r²SCAN+D3(BJ) gives MgOBr [C2/m] an enthalpy of formation of -1.8 eV atom⁻¹.

r2SCAN gives Sn2CdBeAs4 [I-42m] an enthalpy of formation of -0.2 eV atom⁻¹.

PET-MAD-S 1.6+D3(BJ) (machine-learned potential) gives BiAgLi2Br6 [R3] an enthalpy of formation of -1.3 eV atom⁻¹.

MS1 predicts that AlMo2Ti [F-43m] has an enthalpy of formation of -0.2 eV atom⁻¹.

HSE06 predicts that ordered K0.5Na0.5TlO [Cm] has an enthalpy of formation of -0.9 eV atom⁻¹.

r2SCAN predicts that Al4PBiSb2 [R3m] has an enthalpy of formation of -0.2 eV atom⁻¹.

HSE06 gives Zn2CdSe2Te [P3m1] an enthalpy of formation of -0.7 eV atom⁻¹.

PBEsol predicts that Ag2CaSiSTe3 [Cm] has an enthalpy of formation of -0.5 eV atom⁻¹.

RPA@r²SCAN gives PdNi3V2 [Pmm2] an enthalpy of formation of -0.2 eV atom⁻¹.

r2SCAN predicts that Ga3AlCr [R-3m] has an enthalpy of formation of -0.1 eV atom⁻¹.

LDA gives YTi2Fe3 [P4/mmm] an enthalpy of formation of -0.2 eV atom⁻¹.

PBEsol predicts that Ca2P2O7 [C2/m] has an enthalpy of formation of -2.8 eV atom⁻¹. Measurements on Ca2P2O7 (SOL-A) find a formation enthalpy of -797.5 kcal/mol (298 K).